Formula	System	Method	Remark	Result
fluorinated α-Al2O3(1-102), with 8.2 terminal F and 8.2 bridging F per nm²	surface Al atom (bonded to 3 F and 3 O; 1.6 Å below the surface's top heavy atom; one of 10 alike)	PBEsol ΔSCF on r2SCAN+rVV10 geometries	its lab check passed, but had no case like this; the surface is metastable, as it has a lower form; its calibration, in a metal, may not carry over	core-level Al 2p3/2 binding energy (from the vacuum level, calibrated to one measured line) 84.04 eV
clean (110) surface of RuAl	surface Al atom (bonded to 6 Ru and 3 Al, and to 2 C and Ru of the adsorbate; 0.1 Å below the adsorbate-free surface's top heavy atom) beside intact adsorbed tricarbonyl(1,3-cyclohexadiene)ruthenium, adsorbate coverage of 1.00 per nm²	PBEsol ΔSCF on r2SCAN+rVV10 geometries	its lab check passed, but had no case like this; its calibration, in a metal, may not carry over	core-level Al 2p3/2 binding energy (from the Fermi level, calibrated to one measured line) 72.41 eV
clean (110) surface of NiAl	surface Al atom (bonded to 6 Ni and 4 Al, and to N and Si of the adsorbate; level with the adsorbate-free surface's top heavy atom) beside reacted trisilylamine (split into H7NSi3 (on Al and Ni) and 2 × H (on Ni)), adsorbate coverage of 1.08 per nm²	RPBE ΔSCF on r2SCAN+rVV10 geometries	its lab check passed, but had no case like this; its calibration, in a metal, may not carry over; other products may be lower	core-level Al 2p3/2 binding energy (from the Fermi level, calibrated to one measured line) 73.07 eV
OH-terminated amorphous SiO2 (4.1 OH nm⁻²)	Al atom (in C2H6Al; bonded to 2 C, and to 2 O of the surface) of reacted AlHMe2 (split into C2H6Al (on O) and H (on Si)), adsorbate coverage of 0.69 per nm²	PBEsol ΔSCF on r2SCAN+rVV10 geometries	its lab check passed, but had no case like this; one small patch, and a learned potential made the glass; the surface is metastable, as it has a lower form; its calibration, in a metal, may not carry over; other products may be lower	core-level Al 2p3/2 binding energy (from the vacuum level of the adsorbate-free surface, calibrated to one measured line) 79.01 eV
adsorbate-free Cu(111)	Al atom (bonded to 3 C, and to 3 Cu of the surface) of intact adsorbed AlMe3, adsorbate coverage of 1.14 per nm²	RPBE ΔSCF on r2SCAN+rVV10 geometries	its lab check passed, but had no case like this; its calibration, in a metal, may not carry over	core-level Al 2p3/2 binding energy (from the Fermi level, calibrated to one measured line) 72.34 eV
clean (10-10) surface of AlN	surface Al atom (bonded to 3 N, and to F of the adsorbate; 0.1 Å below the adsorbate-free surface's top heavy atom) beside intact adsorbed SF6, adsorbate coverage of 1.08 per nm²	HSE06 ΔSCF on r2SCAN+rVV10 geometries	its lab check passed, but had no case like this; its calibration, in a metal, may not carry over; at best metastable, as a reacted form is lower	core-level Al 2p3/2 binding energy (from the vacuum level of the adsorbate-free surface, calibrated to one measured line) 78.38 eV
adsorbate-free Al(111)	surface Al atom (bonded to 6 Al, and to C of the adsorbate; 0.6 Å above the adsorbate-free surface's top heavy atom) beside reacted InMe3 (split into C2H6In (on Al) and CH3 (on Al)), adsorbate coverage of 0.91 per nm²	r2SCAN ΔSCF on r2SCAN+rVV10 geometries	its lab check passed, but had no case like this; other products may be lower	core-level Al 2p3/2 binding energy (from the Fermi level, calibrated to one measured line) 72.56 eV; core-level Al 2p3/2 binding-energy shift (relative to the substrate's own line) -0.09 eV; initial-state part of the Al 2p3/2 shift (relative to the substrate's own line) -0.16 eV; final-state (screening) part of the Al 2p3/2 shift (relative to the substrate's own line) 0.07 eV
hydroxylated wurtzite ZnO(0001), with 5.6 bridging OH per nm²	Al atom (in C2H6Al; bonded to 2 C, and to 2 O of the surface) of reacted AlMe2Cl (split into C2H6Al (on O) and Cl (on Zn)), coverage 0.92 per nm²	r2SCAN ΔSCF on r2SCAN+rVV10 geometries	its lab check passed, but had no case like this; the slab has an unscreened polarization field; the slab's own field lowers the top's lines by roughly 0.2 eV against the substrate's; its calibration, in a metal, may not carry over; other products may be lower	core-level Al 2p3/2 binding energy (from the vacuum level of the adsorbate-free surface, calibrated to one measured line) 75.95 eV
H_fcc/Ru(0001) at θ_H = 1	Al atom (bonded to 3 Cl, and to Ru of the surface) of intact adsorbed AlCl3, adsorbate coverage of 0.99 per nm²	PBEsol ΔSCF on r2SCAN+rVV10 geometries	its lab check passed, but had no case like this; its calibration, in a metal, may not carry over	core-level Al 2p3/2 binding energy (from the Fermi level, calibrated to one measured line) 73.50 eV